{"compound": "bulk solid phase of CaF2", "space_group": "Fm-3m", "system": "etch reaction CaF2(s) + pyridine(g) → CaF2(py)(g) (py = pyridine)", "method": "rev-vdW-DF2//r2SCAN+rVV10", "remark": "only r2SCAN+rVV10 has a lab check's verdict", "overall reaction energy per atom removed [eV]": 3.08}
{"compound": "FeCl2 surface with (10-14) orientation", "system": "reaction Fe* + 2 Cl* + 2 HI(g) → Fe vacancy + FeI2(g) + 2 HCl(g) at a top Fe atom (originally bonded to 5 Cl), lateral cell area of 1.50 nm²", "method": "RPBE//r2SCAN+rVV10", "remark": "r2SCAN+rVV10 missed its lab check on which materials etch; includes a rearrangement of the surface; its electronic state is in doubt; the vacancy's form may be peculiar to r2SCAN+rVV10", "overall reaction energy per atom removed [eV]": -0.03}
{"compound": "(110)-oriented α-PdCl2", "system": "reaction Pd* + 2 Cl* + 2 HI(g) → Pd vacancy + PdI2(g) + 2 HCl(g) at a top Pd atom (originally bonded to 4 Cl), lateral cell area of 1.55 nm²", "method": "RPBE//r2SCAN+rVV10", "remark": "r2SCAN+rVV10 missed its lab check on which materials etch; another spin state is close in energy", "overall reaction energy per atom removed [eV]": 1.10}
{"compound": "β-ZrF4(100) carrying one extra ZrF4 formula unit", "system": "reaction Zr* + 4 F* + 4 CH3COOH(g) → Zr(CH3COO)4(g) + 4 HF(g) at the added Zr atom (originally bonded to 6 F), lateral cell area of 1.54 nm²", "method": "ωB97M-V//r2SCAN+rVV10", "remark": "r2SCAN+rVV10 missed its lab check on which materials etch", "overall reaction energy per atom removed [eV]": 2.37}